crystal; symmetry; system; functional; n_BSE(589 nm)
pyrochlore Lu2Ti2O7; -; -0.5% equibiaxial strain in (001); HSE06+BSE; 2.428
Ba3CaO4; Cmmm; -; HSE06+BSE; 2.094
Sr2SnO4; Cmce, #64; -; HSE06+BSE; 2.040
ZnHfO3; R3c, #161; +0.75% [1-100] uniaxial strain; HSE06+BSE; 2.173